DFT results

N₂O* → NO* + N* on Ir(111) with 2.5 nm⁻² of preadsorbed N,N'-dimethylacetamidinate, 1.61 nm² cell, Me-amd: N,N'-dimethylacetamidinate / r²SCAN+rVV10//rev-vdW-DF2 (remark: not checked against measurements) / ΔE of reaction with adsorbates at infinite separation -1.16 eV
reaction HCHO* → CH₂* + O* on Ru(0001) precovered with 0.6 p-cymene per nm², 1.59 nm² cell, cymene: p-cymene / r²SCAN+rVV10//rev-vdW-DF2 (remark: not checked against measurements) / ΔE of reaction with adsorbates at infinite separation -1.28 eV